slab of Si0.5Ge0.5(100)-(2×1) with one Cl at each end of every surface dimer, recoil ejection of GeCl from the surface, kick along the outward normal to the group GeCl as a whole, which has 2 Ge-Ge and 1 Ge-Si bonds to the surface and whose Ge lies 2.05 Å below the highest atom, 1.22 nm² cell at 0 K, one trajectory after a recoil of 7.011 eV
functional: r2SCAN molecular dynamics
rise of the GeCl (at 171.98 fs): 3.54 Å
rise of the GeCl (at 215.7 fs): 4.01 Å